First-principles data

| Crystal | Symmetry | System | Theory | Remark | K0 [GPa] |
|---|---|---|---|---|---|
| V2CoIrNi2Si6 | Pc | (2+2) SL | MACE-MPA-0 (machine-learned potential) | - | 152 |
| ZrV2Mn | P4/mmm | - | MACE-MPA-0 (machine-learned potential) | - | 164 |
| TaNbV4 | F-43m | - | SevenNet-l3i5 (machine-learned potential) | - | 199 |
| Ti4MnCr | Cmme | 2 + 2 superlattice | PET-OMat-S (machine-learned potential) | - | 125 |
| MnCdSe2 | P-3m1 | 1 + 1 superlattice | MACE-MPA-0 (machine-learned potential) | - | 64 |
| Cu4Ge2Se3S3 | Pmm2 | (1+1) SL | PET-OMAD-S (machine-learned potential) | - | 74 |
| La2AuZnSiGe | P-6m2 | (1+1) SL | PET-MAD-S 1.6 (machine-learned potential) | - | 71 |
| orthorhombic silicon disulfide | - | - | PET-OMAD-S+D3(BJ) (machine-learned potential) | doubtful: it relaxed to a cell whose proportions differ from the given one's by over 8% | 20 |